Compound	Space group	System	Theory	Remark	Result
fluorite-type LaH2	-	(110)-oriented surface, 4.0 Å thick film	DFT (PBEsol)	-	density of states within about 0.2 eV of the Fermi energy 0.435 states/eV per atom
WMoS4	Pm	sheet, 2 layers	PBE+D3(BJ)	doubtful	IP 5.37 eV
HfZr3O8 (hafnium zirconium oxide)	Pmm2	-	PBE0@PBE	-	calculated largest spacing between adjacent energy levels near the Fermi level 6.877 eV; calculated energy separation between the highest filled and lowest empty states 6.877 eV
marcasite FeTe2	Pnnm	(001) surface, 7.7 Å film	DFT (PBEsol)	doubtful	density of states within about 0.2 eV of the Fermi energy 0.901 states/eV per atom
PtCu6 intermetallic	C2/m	(100)-oriented surface, 4.3 Å thick film	DFT (PBE)	-	surface energy 1.38 J m-2
Mg2 S1 Se1	P3m1	(11-20)-oriented surface, 10.3 Å thick film	HSEsol	-	IP 6.94 eV
La1 O4 Sb1	Pbcn	(001)-oriented surface, 7.7 Å thick film	DFT (PBEsol)	-	surface energy 1.16 J m-2
As1 Cu1 P1 Y1	P4/nmm	(100)-oriented surface, 3.8 Å thick film	r2SCAN meta-GGA	-	calculated energy gap 0.00 eV